Within r²SCAN-D4//ωB97X-D3(BJ), the electron-attachment-induced fragmentation of vapor-phase Si(O)H(OH) into SiO(OH)⁻ and neutral H (remark: not checked against measurements) is found to have a thermochemical threshold E<sub>th</sub>(0 K) of 1.23 eV.
gas-phase AsH<sub>3</sub>⁺ formation via e⁻ + GaH<sub>2</sub>(AsH<sub>3</sub>) → GaH<sub>2</sub> + AsH<sub>3</sub>⁺ + 2e⁻ was studied in CCSD(T)//ωB97X-D3(BJ) (remark: not checked against measurements), where its thermochemical threshold E<sub>th</sub>(0 K) equals 10.03 eV.